crystal & theory & remark & formation energy (gas-phase references: CH$_{4}$, NH$_{3}$, H$_{2}$) [eV] \\
\hline
CH$_{3}$CH(CH$_{3}$)NCH* on Al/Ni-terminated NiAl(110) & RPBE//rev-vdW-DF2 & the same calculation in rev-vdW-DF2 missed its lab check & 4.84 \\